Q: What does PBE0-D3(BJ)/SMD//B3LYP-D4 with no outer waters give for the aqueous conversion of [TiF2(OH)(H2O)3] (octahedral, doublet) to [TiF2(OH)(H2O)2] (trigonal bipyramidal, doublet) (balancing H2O in the liquid state) (remark: not checked against measurements)?
A: The ΔG° at 25 °C is 4.0 kJ mol⁻¹.

Q: What does PBE0-D3(BJ)/SMD//B3LYP-D4 with no outer waters give for the aqueous conversion of [Ru(C3H2O4)2(H2O)2]²⁻ (octahedral, singlet, ligand bound by 4 carboxyl O) to [Ru(C3H2O4)2(H2O)3]²⁻ (octahedral, singlet, ligand bound by 3 carboxyl O) (balanced by liquid water; ligand, in any protonation state: malonate) (remark: not checked against measurements)?
A: The ΔG° at 25 °C is 12.3 kJ mol⁻¹.

Q: What does ωB97M-V/SMD//B3LYP-D4 with 12 explicit outer waters and a learned potential's vibrations give for the aqueous conversion of [RuO2(C3H3O4)(OH)(H2O)] (trigonal bipyramidal, triplet, ligand bound by 1 carboxyl O, protonated at carboxyl O) to [RuO2(C3H3O4)(OH)(H2O)] (trigonal bipyramidal, singlet, ligand bound by 1 carboxyl O, protonated at carboxyl O) (ligand, in any protonation state: malonate) (remark: not checked against measurements; unsure by about 10 kJ/mol)?
A: The ΔG° at 25 °C is 4.0 kJ mol⁻¹.

Q: What does PBE0-D3(BJ)/SMD//B3LYP-D4 with no outer waters give for the aqueous conversion of [WOCl(OH)4]²⁻ (octahedral, doublet) to [WO2Cl(OH)2]²⁻ (trigonal bipyramidal, doublet) (balancing H2O in the liquid state) (remark: not checked against measurements)?
A: The ΔG° at 25 °C is 7.4 kJ mol⁻¹.

Task: estimate the r2SCAN-D4/SMD//B3LYP-D4 with no outer waters result for the aqueous conversion of [Fe(C3H4N2)2(H2O)4]²⁺ (octahedral, quintet, ligand bound by 2 ring N, protonated at ring N ×2) to [Fe(C3H4N2)2(H2O)3]²⁺ (trigonal bipyramidal, quintet, ligand bound by 2 ring N, protonated at ring N ×2) (balanced by liquid water; ligand, in any protonation state: pyrazole) (remark: not checked against measurements).
Answer: ΔG° at 25 °C 3.6 kJ mol⁻¹

Task: estimate the r2SCAN-D4/SMD//B3LYP-D4 with no outer waters result for the aqueous conversion of [La(C2H7O7P2)(H2O)7]²⁺ (capped square antiprismatic, singlet, ligand bound by 2 phosphoryl O, protonated at alcohol O and phosphoryl O ×3) to [La(C2H7O7P2)(H2O)6]²⁺ (dodecahedral, singlet, ligand bound by 2 phosphoryl O, protonated at alcohol O and phosphoryl O ×3) (balanced by liquid water; ligand, in any protonation state: 1-hydroxyethane-1,1-diphosphonate) (remark: not checked against measurements).
Answer: ΔG° at 25 °C 10.3 kJ mol⁻¹

Q: What does LC-ωPBE-D3(BJ)/SMD//B3LYP-D4 with no outer waters give for the aqueous conversion of [La(H3SiO4)2(H2O)6]⁺ (square antiprismatic, singlet, ligand bound by 2 O, protonated at O ×6) to [La(H3SiO4)2(H2O)4]⁺ (octahedral, singlet, ligand bound by 2 O, protonated at O ×6) (balanced by liquid water; ligand, in any protonation state: silicate) (remark: not checked against measurements)?
A: The ΔG° at 25 °C is 12.5 kJ mol⁻¹.

Task: estimate the ωB97M-V/SMD//B3LYP-D4 with no outer waters result for the aqueous conversion of [TiO(C2H3O2)2(OH)2]²⁻ (distorted octahedral, singlet, ligand bound by 3 carboxyl O) to [TiO(C2H3O2)2(OH)2]²⁻ (square pyramidal, singlet, ligand bound by 2 carboxyl O) (ligand, in any protonation state: acetate) (remark: not checked against measurements).
Answer: ΔG° at 25 °C 3.6 kJ mol⁻¹